First-principles data

gaseous OsF6, name: osmium hexafluoride by ωB97M-V//ωB97X-D3(BJ) -> Os 5d share of the orbital emptied by vertical ionization 52 %, F 2p share of the orbital emptied by vertical ionization 45 %, root-mean-square radius of the orbital emptied by vertical ionization 1.4 Å
gaseous Os(OH)4, name: tetrahydroxoosmium by ωB97M-V//ωB97X-D3(BJ) (remark: a ground state's spin is unsure) -> Os 5d share of the orbital emptied by vertical ionization 56 %, O 2p share of the orbital emptied by vertical ionization 43 %, root-mean-square radius of the orbital emptied by vertical ionization 1.6 Å